Computed values

Formula, Symmetry, Case, Theory, Remark, Result
ZrIr3B4, P63/m, "(0001) surface, ending in half a plane of B over ZrIr3B3", r²SCAN, -, work function φ 4.74 eV
orthorhombic Cu2GeSe3, Imm2, "(010) surface, ending in CuSe over GeSe", r²SCAN, -, work function φ 4.79 eV
AsP, "C2/m, No. 12", -, r2SCAN+rVV10, -, exfoliation energy (E_exf) 26.5 meV/Å²; E_exf 105 meV atom⁻¹; ionization potential of the 2D sheet 5.08 eV; monolayer electron affinity 4.00 eV; monolayer thickness excluding van der Waals radii 2.35 Å
Ag2SnSe3, "Imm2, No. 44", "substitutional Sb impurity at the Sn site (Sb_{Sn}), in the growth environment that most promotes this defect", r2SCAN+rVV10 with HSE06 band edges, -, "formation energy (charge +1, Fermi level at VBM) 0.47 eV; formation energy (charge 0, Fermi level at VBM) 0.53 eV; formation energy (charge -1, Fermi level at VBM) 0.89 eV"
(10-11) YMn6Ge6 surface, "P6/mmm, No. 191", "top layer 2 Ge, then 3 Mn", r²SCAN, -, work function φ 4.49 eV
BaHfF6, "Cmme, No. 67", "neutral vacancy on the Hf sublattice (V_{Hf}), Hf-rich", r²SCAN, -, energy of formation 22.84 eV
La3Ir2, R-3, "Ir and La on each other's sites, charge: 0", r²SCAN, -, formation energy of a close antisite pair 2.34 eV
(110) TiTe4 surface, "P4/mcc, No. 124", "top layer Te, then Te and Ti", r2SCAN+rVV10, -, displacement of surface tellurium atoms away from the middle of the slab -0.09 Å
Ca2ScSbO6, P21/c, "F on O's site, site 4e at 0.16 0.03 0.26", r2SCAN with HSE06 band edges, -, "zero-phonon transition energy for hole capture by the q = -1 defect 4.03 eV; relaxation energy E_rel (hole capture, initial charge -1) 1.33 eV; mean phonon energy E_ph for capture of a hole by the -1 charge state 66 meV; HR factor S, lower limit (h⁺ capture, charge state -1) 20.0; classical barrier height E_b for nonradiative h⁺ capture at q = -1 1.38 eV; peak photon energy emitted if hole capture by the -1 charge state is radiative 2.70 eV"
Cu2O, Pn-3m, vacancy of Cu next to a vacancy of Cu, HSE, the host may rearrange around v_Cu(0), complex binding energy (energy released on pairing) for Fermi energy at the valence band edge 0.19 eV; complex binding energy (energy released on pairing) for neutral defects 0.19 eV
Mg2CdSe3, "Cc, No. 9", "substitutional N impurity at the Se site (N_{Se}), at (0.37, 0.26, 0.63), Wyckoff 4a", HSE, -, (1+/2+) CTL above the VBM 0.04 eV; (1+/2+) CTL below the CBM 2.85 eV; (1−/1+) CTL above the VBM 0.58 eV; (1−/1+) CTL below the CBM 2.30 eV
BN, -, "Ar migration by the interstitial mechanism, zinc-blende, charge 0", HSE, this method missed its lab check, migration energy for three-dimensional diffusion 1.26 eV